Simulation summary

r2SCAN ΔSCF on r2SCAN+rVV10 geometries run on bare a-Al2O3 surface, surface Al atom (bonded to 3 O, and to O of the adsorbate; 0.2 Å below the adsorbate-free surface's top heavy atom) beside intact adsorbed EtOH, coverage 0.90 per nm² (remark: one small patch, and a learned potential made the glass; at best metastable, as a reacted form is lower) finished: Al 2p3/2 core-level shift with respect to the substrate line = -0.51 eV, initial-state term of ΔEB(Al 2p3/2) relative to the substrate line = -0.90 eV, final-state contribution to the Al 2p3/2 core-level shift relative to the substrate peak = 0.39 eV
r2SCAN ΔSCF on r2SCAN+rVV10 geometries run on AlN(0001) surface with 3/4 of the topmost Al atoms terminated by NH2 and the remaining 1/4 by NH3, Al atom (bonded to 3 C, and to N of the surface) of intact adsorbed AlEt3, coverage 1.00 per nm² (remark: not checked against measurements; the slab has an unscreened polarization field) finished: Al 2p3/2 core-level shift relative to Al bonded to 3 C in gas-phase AlEt3 = -2.78 eV, initial-state part of the Al 2p3/2 shift (relative to Al bonded to 3 C in gaseous AlEt3) = -1.51 eV, final-state (screening) part of the Al 2p3/2 shift (relative to Al bonded to 3 C in gaseous AlEt3) = -1.27 eV